Task: estimate the rigid-ion Morse (force field) result for cubic CaTiO3 (Pm-3m) (remark: without LO-TO splitting).
Answer: highest Γ-point phonon frequency 752 cm⁻¹

Q: What does SOGGA give for intermetallic CaLaAuCu (F-43m, No. 216)?
A: The formation energy per atom is -0.38 eV atom⁻¹.

Task: estimate the r²SCAN+D3(BJ) result for NbOI2 (C2).
Answer: formation energy per atom -1.63 eV atom⁻¹

Task: estimate the PBEsol result for Rb2BiSbO4 (C2) (+3% uniaxial strain along [100], other dimensions held) (remark: without LO-TO splitting).
Answer: highest Γ-point phonon frequency 582 cm⁻¹

Q: What does SCAN give for ordered Al0.5Ga0.5P0.5As0.25Sb0.25 (Pmm2, No. 25)?
A: The mean atomic volume is 22.9 Å³ per atom.

Q: What does r²SCAN+D3(BJ) give for vanadium pentafluoride (Cc, No. 9) (under 0.5 GPa) (remark: doubtful: two programs disagree under rVV10)?
A: The a is 7.343 Å, the lattice parameter b is 5.958 Å, the cell length c is 7.650 Å, the shortest center-to-vertex distance in the F coordination polyhedron is 1.697 Å and the change in cell volume is -3.588 %.

Q: What does PBEsol give for titanium cobalt germanide (TiCoGe) (P-62m, No. 189) (uniaxial strain ∥ [11-20]: -3.6%, transverse dimensions constant)?
A: The lowest zone-center optical phonon frequency (negative if imaginary) is 20.05 cm⁻¹.

Q: What does HSE06 give for ordered Mg0.25Cd0.25Zn0.5O (I-4m2, No. 119) (+3% biaxial strain in (001), no Poisson relaxation)?
A: The calculated min. direct gap is 3.126 eV.